Simulation summary

* polar orthorhombic (Pca21) Hf0.75Zr0.25O2 with La on 12.5% of the cation sites and compensating vacancies on 3.12% of the O sites, stress-free, one quasi-random Hf21Zr7La4O62 cell, single domain, axis 1 the long one and 3 along the polarization as counted from fluorite: r2SCAN+rVV10 (remark: not checked against measurements; functionals disagree widely) piezoelectric constant e33 0.04 C/m²